Simulation summary

Task: estimate the HSE result for a neutral missing tungsten atom (site 2 of 2) in NbW4CrN6 in P-6m2 (48-atom supercell, referenced to the pure elements) (remark: not the ground state; doubtful: it includes the strain energy of another functional's geometry).
Answer: E_f -1.20 eV

Task: estimate the SevenNet-l3i5 (machine-learned potential) result for Ca7ZnRu2O12 in R32.
Answer: arithmetic mean of the Voigt and Reuss shear moduli 39.41 GPa, Young's modulus (Voigt–Reuss–Hill average) 105.2 GPa, largest normal-mode wavenumber at the simulation cell's Brillouin-zone center 619.8 cm⁻¹, ΔH_mix relative to Ca4RuO6 (R-3c) and Zn4RuO6 (R-3c) -20.11 meV per atom, Hill-averaged Poisson ratio 0.335 and polycrystalline longitudinal elastic wave velocity vl 6.027 km/s

Task: estimate the HSE result for In2Ga3As4Sb in Imm2.
Answer: atomic volume 26.2 Å^3/atom

Q: What does r²SCAN give for cobalt at the zinc position in chalcopyrite ZnSnAs2 (1/10 substitution)?
A: The energy of substitution is 0.92 eV.

Task: estimate the r²SCAN result for the (010) surface of MnFeB2 in Amm2 (4.3 Å film).
Answer: γ_surf 3.27 J/m2

Q: What does r²SCAN give for a neutral zinc antisite on the tellurium site (next to 4 Zn) in HgZn3STe3 in P3m1 (32 atoms/cell)?
A: The calculated ε(lowest unoccupied) − ε(highest occupied) is 0.000 eV.

Task: estimate the LDA result for W2Mo2NbCrC6 in Cm (remark: doubtful: it includes the strain energy of another functional's geometry).
Answer: ΔH_mix relative to WMoCrC3 (Amm2) and WMoNbC3 (Amm2) 6.221 meV per atom

Q: What does mBEEF give for Sc4FeBi in C2/c?
A: The electronic density of states near the Fermi level (within about 0.4 eV) is 0.830 states/eV per atom.

Q: What does r²SCAN give for the (100) surface of EuGa4 in I4/mmm (8.6 Å film)?
A: The workfunction is 3.98 eV.

Task: estimate the PET-OMAD-S (machine-learned potential) result for tin at the bismuth position in MgCu4Bi in F-43m (1/4 substitution).
Answer: energy of substitution -0.57 eV

Task: estimate the GGA-PBEsol result for the (10-10) surface of TaFeGe in P-62m (film 21.4 angstroms in thickness).
Answer: γ_surf 2.81 J/m2

Task: estimate the GGA-PBEsol result for tellurium at the bromine position (2-fold site) in InCdBr3 in Pnma (1/24 substitution) (remark: doubtful: the moment doesn't fit the electron count, so bands are partly filled on this k-mesh).
Answer: net spin magnetization integrated over the cell 0.667 Bohr magnetons and highest spin moment of any atom 0.155 Bohr magnetons